DFT results

According to r²SCAN, the complex formed by a sulfur-on-nitrogen substitution and a beryllium-on-aluminum substitution (S(N)–Be(Al)) in 2H-AlN (charge 0, atom: Al with 3 N at 1.85 to 1.86 Å and 1 S at 2.24 Å, 2.2 Å from the defect) has a Bader charge of Al (ground state) of 2.38 e and a change in the Bader charge of Al (from the perfect crystal) of -0.02 e.

At the r²SCAN level, an extra Al atom in amorphous GeSe (charge +1, mean over cells) (remark: a learned potential made the glass) shows a Bader charge of Al (at the start of migration) of 2.19 e, a net spin moment (at the start of migration) of 0.0 μB, a distance from Al to its nearest atom (at the start of migration) of 2.34 Å and a strain energy of the glass (at the start of migration) of 2.04 eV.

According to r2SCAN on r2SCAN+rVV10 geometries, a surface Al atom (bonded to 9 Al, and to N of the adsorbate; level with the adsorbate-free surface's top heavy atom; one of 3 alike) beside the adsorbed product of the step NH2* → NH* + H* (earlier: NH2 is adsorbed alone) on bare Al(111) surface (surface concentration Γ = 0.91 nm⁻²) (remark: the product may have lower forms) has a Bader charge of Al (ground state) of 0.64 e and a Bader charge of Al (with the core hole, counting its charge) of -0.63 e.